r2SCAN run on YMgPt [Pnma, #62] finished: unscreened plasma energy of free electrons = 3.69 eV, least unscreened plasma energy over polarisations = 2.84 eV, lowest plasmon = 12.60 eV, plasmonic quality −ε1/ε2 at 633 nm = 0.37, sunlight absorbed by an opaque piece = 38 %, daylight through a 10 nm film = 28 %
r2SCAN run on AgGe2SiP4 [Fmm2] finished: shear modulus = 39.1 GPa, Young's modulus = 99.9 GPa, Poisson ratio = 0.28, density = 4.14 g/cm³, hydrostatic bulk modulus = 72.3 GPa, universal anisotropy index = 0.63
r2SCAN run on SrPt₃Al₉ [R32, #155] finished: resistivity times mean free path along worst axis = 55.7 ×10⁻¹⁶ Ω m²
r2SCAN run on Y₃MgIr₂ [P4/mmm, #123], iridium-193 Mössbauer spectra finished: isomer shift against Ir metal (Ir) = 1.59 mm/s
r2SCAN run on Zr₃Ag [Imm2, #44] finished: unscreened plasma energy of free electrons = 3.02 eV, least unscreened plasma energy over polarisations = 2.89 eV, lowest plasmon = 14.33 eV, plasmonic quality −ε1/ε2 at 633 nm = 0.20, sunlight absorbed by an opaque piece = 37 %, daylight through a 10 nm film = 21 %
r2SCAN run on LaAg₂GeSi [I4mm, #107] finished: nearest neighbours (Ge–Si) = 2.40 Å, nearest neighbours (Ag–Si) = 2.59 Å, nearest neighbours (La–Ge) = 3.27 Å
r2SCAN run on ZrCu₂P₂ [Cmcm, #63] finished: formation energy = -0.70 eV per atom
r2SCAN run on La₂Ni₈P [Amm2, #38] finished: electrons per atom (filled shells, La 5d) = 2.5, band centre from the Fermi level (filled shells, La 5d) = -2.89 eV, electrons per atom (filled shells, La 4f) = 0.3, band centre from the Fermi level (filled shells, La 4f) = -1.85 eV, electrons per atom (filled shells, Ni 3d) = 8.9, band centre from the Fermi level (filled shells, Ni 3d) = -1.90 eV
r2SCAN run on Sc₅MgIn₃ [P6₃/mcm, #193] finished: net magnetic moment = 0.00 μB per atom
r2SCAN run on La4RhPd2 [Cm] finished: plasma frequency = 2.59 eV, rms Fermi velocity = 3.12 ×10⁵ m/s, resistivity times mean free path = 25.1 ×10⁻¹⁶ Ω m², lowest plasma frequency = 2.48 eV, highest plasma frequency = 2.65 eV, resistivity times mean free path along best axis = 24.1 ×10⁻¹⁶ Ω m²
r²SCAN+rVV10 run on CsAuSe [Cmcm, #63] finished: electron mass (along c) = 0.29 m_e, electron mass (along b) = 0.30 m_e, electron mass (along a) = 1.1 m_e
r2SCAN run on Mg₂Ag₃Zn [Cmmm, #65] finished: states at the Fermi level = 0.24 per eV per atom
r2SCAN run on Hf₃FeRu₄ [P4/mmm, #123] finished: states at Fermi level with spin-orbit coupling = 0.25 per eV per atom, cohesive energy with spin-orbit coupling = 6.50 eV/atom
r²SCAN+rVV10 run on NbCl₄ [C2/m, #12] finished: hole mass (along b) = 25 m_e
r2SCAN run on Sc₆Co₅Pt [Cmmm, #65] finished: bulk modulus = 108 GPa
r2SCAN run on Sr₂Zn₄GaAl₃ [P4̄m2, #115] finished: formation energy = -0.30 eV per atom
r2SCAN run on Ag₅(SeO₄)F₂ [Amm2, #38] finished: interband ε2 (0.5 eV) = 0.00, interband ε2 (0.75 eV) = 0.00, interband ε2 (1 eV) = 1.5, interband ε2 (1.25 eV) = 4.0, interband ε2 (1.5 eV) = 2.0, interband ε2 (2 eV) = 0.63
r2SCAN run on CuTaVS₄ [Imma, #74] (remark: metallic, and in good metals electrons carry most of the heat) finished: bulk over shear modulus = 2.49, longitudinal sound speed = 5.17 km/s, transverse sound speed = 2.65 km/s, mean sound speed = 2.96 km/s, Debye temperature = 337 K, minimum lattice thermal conductivity = 0.85 W/(m K)
HSE06 run on Co₃MnN₄ [I4̄2m, #121] finished: computed gap of one spin = 0.77 eV
r²SCAN+rVV10 run on Ba₃Pa₂PuAs₆ [C2/m, #12] finished: states at the Fermi level = 0.65 per eV per atom
r²SCAN+rVV10 run on Rb₂RhCl₆ [Fm3̄m, #225] finished: electrons per atom (filled shells, Rb 4p) = 6.0, band centre from the Fermi level (filled shells, Rb 4p) = -8.81 eV, electrons per atom (filled shells, Rh 4d) = 7.4, band centre from the Fermi level (filled shells, Rh 4d) = -2.83 eV, electrons per atom (filled shells, Cl 3p) = 5.4, band centre from the Fermi level (filled shells, Cl 3p) = -1.98 eV
r2SCAN run on Cu₂GeS₃ [Imm2, #44] finished: absorption of a small sphere in water (400 to 700 nm) = 7.7 μm²/μm³, absorption of a small sphere in water (700 to 1350 nm) = 3.9 μm²/μm³
r2SCAN run on Cs₂HgZn₂H₆ [P1̄, #2] finished: electron density of states mass = 0.84 m_e, effective density of conduction states at 300 K = 1.9e+19 per cm³, distance to the next conduction band = 0.88 eV, hole mass = 0.88 m_e, hole density of states mass = 1.3 m_e, effective density of valence states at 300 K = 3.9e+19 per cm³
r2SCAN run on CaScGa [P4/nmm, #129] finished: field gradient Vzz (Ca) = -0.56 ×10²¹ V/m², field gradient's asymmetry (Ca) = 0.00, quadrupole coupling size (Ca) = 0.551 MHz, highest NQR line (Ca) = 0.118 MHz, field gradient Vzz (Sc) = 2.70 ×10²¹ V/m², field gradient's asymmetry (Sc) = 0.00